Calculated properties

According to r2SCAN+U, harmonic, TiSnO4 (space group Pmma) has a lowest optical phonon at Γ (negative if imaginary) by r2SCAN+U of 48 cm⁻¹, a highest phonon at Γ without the LO shift by r2SCAN+U of 807 cm⁻¹, a lowest phonon among the waves that double the cell (negative if imaginary) by r2SCAN+U of 35 cm⁻¹, a most imaginary phonon (negative, or 0 if there is none) by r2SCAN+U of 0 cm⁻¹, a top of the phonon spectrum by r2SCAN+U of 830 cm⁻¹ and a mean phonon frequency by r2SCAN+U of 385 cm⁻¹. At the harmonic phonons (r2SCAN+U, with PBEsol+U's Born charges) level, FeO₃Tl (space group Pnma) shows a lowest optical phonon at Γ (negative if imaginary) by r2SCAN+U of 57 cm⁻¹, a highest phonon at Γ without the LO shift by r2SCAN+U of 618 cm⁻¹, a lowest phonon among the waves that double the cell (negative if imaginary) by r2SCAN+U of 48 cm⁻¹, a most imaginary phonon (negative, or 0 if there is none) by r2SCAN+U of 0 cm⁻¹, a top of the phonon spectrum by r2SCAN+U of 618 cm⁻¹ and a mean phonon frequency by r2SCAN+U of 301 cm⁻¹.